When D019 MoCo3 (space group P63/mmc) (+1% biaxial strain in the (0001) plane) is calculated with HSE06 (remark: doubtful: a reported test of magnetic order or of stability may not show what is said of it), the max. atomic spin moment m$_{s}$ is 1.185 Bohr magnetons.
When MoPt2Se3Te3 (space group P3m1) is calculated with rev-vdW-DF2, the heat of formation is -0.26 eV/atom.
We ran AM05 on Os$_{4}$Ni$_{5}$ (space group I4/mmm) (remark: doubtful: it includes the strain energy of another functional's geometry) and found that its heat of formation is 0.16 eV/atom.
We ran r²SCAN+D3(BJ) on IrTeBr (space group Pmmn) and found that its electronic DOS in a window of about ±0.2 eV centered on the Fermi energy is 0.135 states/eV per atom.
When Ru$_{3}$CuAl$_{4}$ (space group Cmmm) is calculated with r²SCAN-L, the electronic DOS in a window of about ±0.2 eV centered on the Fermi energy is 0.283 states/eV per atom.
We ran r²SCAN on tetragonal zircon BiVO4 (space group I41/amd) (+1.2% biaxial strain in the (001) plane) (remark: doubtful) and found that its electron band mass is 1.45 mₑ.
We ran PBEsol on TaRu$_{2}$Al$_{5}$ (space group I4/mmm) and found that its lowest zone-centre optic mode frequency (negative when imaginary) is 117.5 cm^-1.
When TaFeAs (space group P$\bar{6}$2m) is calculated with PET-OMat-S (machine-learned potential), the volume per atom is 14.1 Å³ per atom.